DFT results

## NbCu7 (Fm-3m)
WC results
E_form: 0.2 eV atom⁻¹

## Pt3Ni3Mg2 (Pmmm)
HSE06 hybrid DFT results
E_form: -0.6 eV atom⁻¹

## AgNiS2 (P63/mmc)
DFT-LDA results
remark: doubtful: it includes the strain energy of another functional's geometry
E_form: -0.3 eV atom⁻¹

## K2Ge2Se5 (P21/c)
PBEsol+D3 results
remark: doubtful: it includes the strain energy of another functional's geometry
E_form: -0.7 eV atom⁻¹

## NiPt2 (Cmmm)
SCAN+rVV10 results
remark: doubtful: it includes the strain energy of another functional's geometry
E_form: -0.1 eV atom⁻¹

## antiperovskite Cu4N
revTPSS results
E_form: 0.4 eV atom⁻¹

## Sr2CoBiO6 (I4/m)
DFT-LDA results
remark: doubtful: it includes the strain energy of another functional's geometry
E_form: -2.1 eV atom⁻¹

## Li2HgSiSSe3 (Cm)
r2SCAN meta-GGA results
E_form: -0.9 eV atom⁻¹

## Rh2Ni (C2/m)
DFT (PBEsol) results
E_form: 0.1 eV atom⁻¹

## ordered Cd0.75Hg0.25Te (Pm-3m)
HSE06 hybrid DFT results
E_form: -0.3 eV atom⁻¹

## NbMo2PtTe8 (P2/m)
PET-OMat-S (machine-learned potential) results
remark: doubtful: it includes the strain energy of another functional's geometry
E_form: -0.2 eV atom⁻¹

## Na4Y2ScInS8 (C2/m)
DFT (PBEsol) results
E_form: -1.6 eV atom⁻¹

## Hf2Co2Zn (Immm)
vdW-DF-C09 results
remark: doubtful: it includes the strain energy of another functional's geometry
E_form: -0.4 eV atom⁻¹

## Ni3Pt5Si4 (I-42m), I-42m order with 58% unlike pairs
HSE06 hybrid DFT results
remark: doubtful: it includes the strain energy of another functional's geometry
E_form: -0.7 eV atom⁻¹

## V7Ge (I4/mmm)
DFT (PBEsol) results
E_form: -0.1 eV atom⁻¹

## Mn4Fe3Al (Immm)
DFT (PBEsol) results
remark: doubtful
E_form: -0.1 eV atom⁻¹

## KAgO2 (Pmmm)
RPA@r²SCAN results
E_form: -0.7 eV atom⁻¹

## IrCo2AgAl4 (C2/m), C2/m order
MACE-MPA-0 (machine-learned potential) results
E_form: -0.5 eV atom⁻¹

## NaSbTe2 (P1), P1 order with 58% unlike pairs
DFT (PBEsol) results
E_form: -0.4 eV atom⁻¹

## YPdSi (P63/mmc)
HSE06 hybrid DFT results
E_form: -1.1 eV atom⁻¹

## Ti4CrMoNi2 (P4/mmm)
AM05 results
remark: doubtful: it includes the strain energy of another functional's geometry
E_form: -0.2 eV atom⁻¹

## La4Sn3 (R-3)
SCAN+rVV10 results
remark: doubtful: it includes the strain energy of another functional's geometry
E_form: -0.9 eV atom⁻¹

## InGa6N7 (R3m)
vdW-DF-C09 results
remark: doubtful: it includes the strain energy of another functional's geometry
E_form: -0.7 eV atom⁻¹

## Mo3IrN (Pm-3m)
DFT (PBEsol) results
E_form: -0.3 eV atom⁻¹

## YPd5Al2 (I4/mmm)
DFT (PBEsol) results
E_form: -1.0 eV atom⁻¹

## ZnGaSnBi3 (Imm2)
DFT (PBEsol) results
E_form: 0.1 eV atom⁻¹

## RbAgPtF6 (P312)
HSE06 hybrid DFT results
remark: doubtful: it includes the strain energy of another functional's geometry
E_form: -1.8 eV atom⁻¹

## LuCuO3 (Pbcm)
r2SCAN meta-GGA results
E_form: -2.3 eV atom⁻¹

## GaAlBSb3 (Cm)
SevenNet-0 (machine-learned potential) results
E_form: 0.1 eV atom⁻¹

## Pd2Au5AgHg (P-1), P-1 order with 100% unlike pairs
PET-MAD-S 1.6 (machine-learned potential) results
E_form: -0.1 eV atom⁻¹

## Co5AgCu (I4mm)
SevenNet-0 (machine-learned potential) results
E_form: 0.2 eV atom⁻¹

## Ge2Si (I4/mmm), started as I4/mmm
TM results
E_form: 0.3 eV atom⁻¹